DFT results

ordered PdGe0.125Si0.875 [Pm, #6] by PBEsol => mean bond length at the Pd site for 10-fold coordination 2.664 Å
Pd5PtGe3 [Amm2] by r2SCAN => mean bond length at the Pd site for 10-fold coordination 2.773 Å